Calculated properties

Within DFT (PBEsol), tetragonal AlNaSe₂ [I-42d, No. 122] is found to have a density of 3.35 g/cm³.
orthorhombic SnCaLi₂S₄ [Pmn2₁, No. 31] was studied in DFT (PBEsol), where its density equals 2.69 g/cm³.
monoclinic AgYSrS₃ [C2/m, No. 12] was studied in r2SCAN meta-GGA, where its density equals 4.52 g/cm³, its energy above competing phases equals 4 meV/atom and its cohesive energy equals 4.82 eV/atom.
In the lab, PbI2 (P-3m1) shows a refractive index of 2.7. 6R-lead(II) iodide was studied in r²SCAN, of the electrons alone, where its birefringence equals 0.310 and its refractive index equals 2.346.
trigonal Ti₂CeO₆ [P-31m, No. 162] was studied in r2SCAN meta-GGA, where its density equals 5.05 g/cm³, its energy above competing phases equals 39 meV/atom and its cohesive energy equals 6.79 eV/atom.
monoclinic AuCuCl₂ [C2/c, No. 15] was studied in optB86b-vdW, where its net magnetic moment equals 0.00 μB per atom.
cubic copper monotelluride [F-43m, No. 216] was studied in r²SCAN+rVV10, for the best-conducting or the mean polarisation, where its energy of the lowest plasmon for the best-conducting or the mean polarisation equals 2.55 eV.
orthorhombic Au₂LiI₃ [C222₁, No. 20] was studied in r²SCAN+rVV10, where its formation energy equals -0.39 eV per atom.